crystal, space group, method, theoretical band gap [eV]
tetragonal K₂NaAgO₂, No. 115, r2SCAN0, 3.0